Calculated properties

compound & theory & zero-field splitting parameter D [MHz] & ZFS parameter E [MHz] & Fermi contact interaction for carbon-13 at C1 [MHz] & carbon-13 dipolar hyperfine constant b at the C1 site [MHz] \\
\hline
NV⁻ in 3C-SiC with side Sn and back Ge at (+2, +2, 0)% strain & PBE (216 sites) & 891.3 & 16.4 & 85.5 & 20.3 \\